First-principles data

Crystal & Case & Theory & Remark & ²H quadrupole coupling constant C_Q [MHz] & EFG tensor asymmetry \\
\hline
amorphous multicomponent oxide with In, Ga and Zn cations in a mole ratio of 3:1:2 & H atom (of a hydroxyl; nearest O at 0.976 and 2.08 Å; its O has Zn at 2.08 Å (which has 5 O), In at 2.27 Å (6 O), In at 2.31 Å (4 O)) at interstitial H (charge -1; as a hydroxyl; nearest metals Zn at 2.3 Å, In at 2.4 Å, In at 2.7 Å, In at 2.8 Å and In at 3.0 Å) & r2SCAN meta-GGA & such values missed their lab check, which had only other elements; a learned potential made the glass; metals trap two of the electrons, and in HSE06 such forms are almost never as stable as charge +1; includes a lasting rearrangement of the glass & 0.268 & 0.04 \\
InGaZnO4 in a low-density amorphous state at 5.24 g/cm³ & H atom (of a hydroxyl; nearest O at 0.996 and 1.60 Å; its O has In at 2.02 Å (which has 4 O), In at 2.12 Å (5 O)) at interstitial H (charge +1; as a hydroxyl; nearest metals Zn at 2.4 Å, In at 2.5 Å, In at 2.7 Å, In at 2.7 Å and Zn at 3.6 Å) & HSE06 on r2SCAN geometries & such values missed their lab check, which had only other elements; a learned potential made the glass & 0.198 & 0.11 \\
amorphous In-Ga-Zn oxide (In:Ga:Zn = 1:3:6) & H atom (neighbours Zn at 1.72 Å (which has 3 O), In at 1.83 Å (4 O); nearest O at 2.61 and 2.64 Å; H at 2.01 Å) at an O vacancy holding two H (charge 0; as two H on metals; the missing O was bonded to 1 In, 1 Ga and 1 Zn; nearest metals Ga at 2.2 Å, Zn at 2.2 Å, In at 2.3 Å, Zn at 3.3 Å and Zn at 3.5 Å) & HSE06 on r2SCAN geometries & such values missed their lab check, which had only other elements; a learned potential made the glass & 0.046 & 0.85 \\
amorphous multicomponent oxide with In, Ga and Zn cations in a mole ratio of 2:1:1 & H atom (neighbours In at 1.87 Å (which has 4 O), In at 2.10 Å (4 O); nearest O at 2.67 and 2.73 Å) at an O vacancy holding one H (charge +1; as H on metal; the missing O was bonded to 2 In and 1 Ga; nearest metals In at 2.1 Å, In at 2.4 Å, Zn at 2.6 Å, Ga at 2.7 Å and Zn at 3.1 Å) & HSE06 on r2SCAN geometries & such values missed their lab check, which had only other elements; a learned potential made the glass & 0.039 & 0.44 \\
amorphous form of In2O3 & H atom (neighbours In at 1.82 Å (which has 4 O), In at 2.03 Å (5 O); nearest O at 2.37 and 2.47 Å) at interstitial H (charge -1; as H on metal; nearest metals In at 1.8 Å, In at 2.0 Å, In at 2.5 Å, In at 3.3 Å and In at 3.7 Å) & LAK on r2SCAN geometries & such values missed their lab check, which had only other elements; a learned potential made the glass; usually not the lowest form at this charge & 0.051 & 0.49 \\
amorphous In-Ga-Zn oxide (In:Ga:Zn = 4:2:3) & H atom (neighbours In at 1.86 Å (which has 5 O), In at 2.12 Å (5 O); nearest O at 2.44 and 2.62 Å) at interstitial H (charge -1; as H on metal; nearest metals In at 1.9 Å, In at 2.1 Å, In at 3.0 Å, Zn at 3.3 Å and Ga at 3.6 Å) & r2SCAN meta-GGA & such values missed their lab check, which had only other elements; a learned potential made the glass; usually not the lowest form at this charge & 0.033 & 0.83 \\
amorphous indium zinc oxide with an atomic In:Zn ratio of 1:1 & H atom (of a hydroxyl; nearest O at 0.977 and 2.25 Å; its O has Zn at 2.05 Å (which has 4 O), In at 2.11 Å (4 O)) at an O vacancy holding two H (charge +2; as one H on metal and a hydroxyl; the missing O was bonded to 4 In; nearest metals In at 1.9 Å, In at 2.2 Å, In at 2.3 Å, In at 2.3 Å and Zn at 3.5 Å) & LAK on r2SCAN geometries & such values missed their lab check, which had only other elements; a learned potential made the glass & 0.263 & 0.04 \\
amorphous In-Ga-Zn oxide (In:Ga:Zn = 1:3:2) & H atom (neighbours Ga at 1.67 Å (which has 3 O), Ga at 1.72 Å (3 O); nearest O at 2.69 and 2.78 Å) at an O vacancy holding one H (charge +1; as H on metal; the missing O was bonded to 2 Ga and 1 Zn; nearest metals Ga at 2.0 Å, Ga at 2.0 Å, Zn at 2.9 Å, Ga at 3.2 Å and Ga at 3.3 Å) & LAK on r2SCAN geometries & such values missed their lab check, which had only other elements; a learned potential made the glass & 0.065 & 0.60 \\
amorphous Ga-Zn oxide (Ga:Zn = 1:1) & H atom (neighbours Zn at 1.68 Å (which has 3 O), Zn at 1.75 Å (3 O); nearest O at 2.79 and 2.90 Å) at an O vacancy holding one H (charge +1; as H on metal; the missing O was bonded to 2 Ga and 2 Zn; nearest metals Zn at 1.6 Å, Zn at 1.9 Å, Ga at 3.1 Å, Zn at 3.1 Å and Ga at 3.2 Å) & LAK on r2SCAN geometries & such values missed their lab check, which had only other elements; a learned potential made the glass; includes a lasting rearrangement of the glass & 0.055 & 0.48 \\
amorphous In-Ga-Zn oxide (In:Ga:Zn = 2:1:3) & H atom (of a hydroxyl; nearest O at 1.014 and 1.52 Å; its O has Zn at 1.98 Å (which has 4 O), In at 2.16 Å (5 O), Zn at 2.33 Å (4 O)) at an O vacancy holding two H (charge +2; as one H on metal and a hydroxyl; the missing O was bonded to 1 In and 2 Zn; nearest metals Zn at 1.9 Å, In at 2.2 Å, Zn at 2.4 Å, In at 3.1 Å and Zn at 3.6 Å) & HSE06 on r2SCAN geometries & such values missed their lab check, which had only other elements; a learned potential made the glass & 0.155 & 0.09 \\
amorphous In-Ga-Zn oxide (In:Ga:Zn = 1:4:1) & H atom (of a hydroxyl; nearest O at 0.987 and 1.62 Å; its O has Ga at 1.94 Å (which has 5 O), In at 2.09 Å (5 O)) at interstitial H (charge +1; as a hydroxyl; nearest metals Ga at 2.4 Å, Ga at 2.6 Å, In at 2.6 Å, Ga at 2.8 Å and Ga at 2.9 Å) & LAK on r2SCAN geometries & such values missed their lab check, which had only other elements; a learned potential made the glass; includes a lasting rearrangement of the glass & 0.214 & 0.12 \\
amorphous multicomponent oxide with In, Ga and Zn cations in a mole ratio of 1:2:1 & H atom (neighbours Zn at 1.68 Å (which has 3 O), In at 1.98 Å (5 O); nearest O at 2.44 and 2.72 Å) at interstitial H (charge -1; as H on metal; nearest metals Zn at 1.7 Å, In at 2.0 Å, In at 2.6 Å, Zn at 3.0 Å and Ga at 3.1 Å) & LAK on r2SCAN geometries & such values missed their lab check, which had only other elements; a learned potential made the glass; usually not the lowest form at this charge & 0.045 & 0.61 \\